{"compound": "HfGeO₄ (hafnium germanate)", "space_group": "P4̄2₁m", "system": "(100) surface plane, film thickness 4.6 Å", "method": "HISS", "EA [eV]": 4.15}